According to RPBE ΔSCF on r²SCAN+rVV10 geometries, a surface Mo atom (bonded to O and 10 Mo, and to S of the adsorbate; 1.1 Å below the adsorbate-free surface's top heavy atom) beside reacted EtSH (split into C2H5S (on Mo) and H (on Mo)) on (110) surface of molybdenum with a 2×1 superstructure of oxygen in threefold hollows at half-monolayer coverage (adsorbed at an areal density of 0.89/nm²) (remark: its lab check passed, but had no case like this; other products may be lower) has a core-level Mo 3d5/2 binding energy (from the Fermi level, calibrated to one measured line) of 228.07 eV and a core-level Mo 3d5/2 binding-energy shift (relative to the substrate's own line) of 0.17 eV.